Simulation summary

crystal	symmetry	method	formation energy [eV per atom]
TlCaSbBr₆	P312, No. 149	r²SCAN+SOC	-1.4
Pt₃Cu	Pmmm, No. 47	vdW-DF-C09	0.0